Compound & Case & Method & Remark & Result \\
\hline
interstitial H atom close to the interface of HfO2/SiO2 with Si0.75Ge0.25(001) pseudomorphically strained to Si & 0.7 Å into the amorphous SiO2 from interface 4, the lower (001) face of Si0.75Ge0.25 against SiO2, bonded to 1 O at charge +1, bonded to 1 Si at charge -1 & TASK & one site in one model; the defect moves or rebonds away from this site; not converged with the cell's size; its depth differs with its charge; the same calculation in HSE06 missed its lab check & effective correlation energy U for defect charge q = 0 -1.70 eV \\
Si-C bond-breaking step in wet etching of low-k SiCOH (modeled by the SiF3-CH3 cluster) by aqueous OH⁻ & 4 additional explicit water molecules, 1 M etchant, associative mechanism & PBE0-D3(BJ)/SMD//B3LYP-D4 & this method missed its lab check; in ωB97M-V/SMD it lies below a neighboring minimum, so is no barrier from that side & free energy of TS1 (Si–O formation with H transfer) relative to the isolated reactants at 25 °C 35.9 kJ/mol \\
non-crystalline In–Ga–Zn oxide with [In]:[Ga]:[Zn] = 2:1:1 & Ga atom (bonded to 4 O; 2.96 Å from the defect) at interstitial H (charge -1; as a hydroxyl; nearest metals Zn at 2.5 Å, Zn at 2.6 Å, Ga at 2.7 Å, In at 2.8 Å and Ga at 3.0 Å) & r2SCAN & not checked against measurements; a learned potential made the glass; the structure isn't a minimum in HSE06; metals trap two of the electrons, and in HSE06 such forms are almost never as stable as charge +1; includes a lasting rearrangement of the glass; without the cell's charged background, about 0.2 eV higher per unit of positive charge; with the core hole its sign may differ & initial-state Ga 1s core-level binding energy shift relative to the Ga average in the defect-free film 0.03 eV; initial-state contribution to the Ga 1s binding energy shift, referenced to the same atom with no defect present 0.10 eV \\
p(2×2) asymmetric-dimer reconstruction of clean Si(100) & O atom (in Cl2OW; bonded to W, and to Si of the surface) of reacted WOCl4 (split into Cl2OW (on Si) and 2 × Cl (on Si)), adsorbed at an areal density of 0.85/nm² & r²SCAN ΔSCF on r²SCAN+rVV10 geometries & not checked against measurements; other products may be lower & O 1s initial-state shift vs. W-bound O in WOCl4(g) -0.48 eV \\
a-SiO2 (4.1 OH/nm²) & band of the Si-H stretch of SiH3 bonded to O (the higher in wavenumber of 2 such; 2 modes per cell) at the reacting site after the step O-H* + SiH3(NiPr2) → O-SiH3* + HNiPr2, slab model with a cell area of 1.5 nm² & PBEsol & one small patch, and a learned potential made the glass; the product may have lower forms & bond length averaged over the stretching bonds 1.491 angstrom \\
free-standing ZrO2 slab (parent phase: antipolar orthorhombic Pbca, orientation: (211), cation layers: 5) & Miller indices referred to a 10.1 × 5.3 × 5.1 Å cell, under +3% biaxial strain, clean surfaces & one-shot HSE06 on r²SCAN+rVV10 orbitals and geometries & not checked against measurements & γ_surf (mean of both faces, relative to the equally strained crystal) 1.2 J/m2; E − E_bulk(monoclinic P21/c, unstrained) 481.0 meV per cation; ΔE_bulk of the parent crystal at the same strain vs. the strain-free m-phase (P21/c) 127.4 meV per cation \\
Si–O bond cleavage in Si(OH)3-OSiH3 (a cluster model of SiO2) by OH⁻ in aqueous solution & no further explicit waters, etchant at 1 mol/L, associative path & PBE0-D3(BJ)/SMD//B3LYP-D4 & this method missed its lab check; with so few waters the separated reactants lie too high, so the etchant seems too reactive & Gibbs free energy barrier at 25 °C (largest rise from the reactants or any preceding minimum) 58.7 kJ/mol; log10 of the Eyring rate constant per bond (s⁻¹) at 25 °C and 1 M etchant 2.5 \\
4H-SiC(0001) surface with each topmost Si atom terminated by one H atom & etch step (*C)3SiH + H(g) → (*C)2SiH2 + *C• (H• breaking the Si-C back bond, from the Si side), lateral cell size: 0.98 nm² & transition-state theory on r²SCAN+rVV10 & this method missed its lab check on barriers; a lower path may exist; on the hexagonally stacked one of this polytype's two terraces; semilocal DFT tends to lower or remove radicals' barriers & base-10 logarithm of the reaction rate in s⁻¹ per unoccupied site, starting from the gaseous reactant at 1 Torr and 25 °C -4.6; base-10 logarithm of the reaction rate in s⁻¹ per unoccupied site, starting from the gaseous reactant at 1 Torr and 250 °C -0.5; base-10 logarithm of the reaction rate in s⁻¹ per unoccupied site, starting from the gaseous reactant at 1 Torr and 600 °C 1.6 \\
the aqueous cleavage of the Si-O bond of Si(OSiH3)2(NH2)-OSiH3 (a cluster model of silicon oxynitride) by acid hydrolysis with H3O⁺ & 3 further explicit waters, etchant at 1 mol/L, associative path & r²SCAN-D4/SMD//B3LYP-D4 & this method missed its lab check; the change with temperature is unreliable & log10 of the Eyring rate constant per bond (s⁻¹) at 80 °C and 1 M etchant 7.2; log10 of the Eyring rate constant per bond (s⁻¹) at 160 °C and 1 M etchant 6.3 \\
I⁻ production by DEA to gas-phase SiClBrI with SiClBr as the neutral fragment & - & PBE0-D3(BJ)//ωB97X-D3(BJ) & not checked against measurements & 0 K thermochemical threshold energy -1.33 eV \\
gaseous HfF(NMe2)2 & name: bis(dimethylamido)fluorohafnium & ωB97M-V without VV10//ωB97X-D3(BJ) & - & permanent electric dipole moment 2.33 D \\
monoclinic hafnia & Fe atom occupying a Hf lattice site (Fe_{Hf}), charge +1, spin 5/2, about C1 symmetry, nucleus: Hf with 7 O at 2.04 to 2.25 Å, 3.13 Å from the atom with the most spin & PBEsol on HSE06 geometries & hardly checked against measurements for such a metal; not a gapped ground state in this method; the isotropic part lacks core polarization & ¹⁷⁷Hf Fermi contact hyperfine interaction 3.35 MHz; b(¹⁷⁷Hf) in A∥ = a + 2b 0.47 MHz \\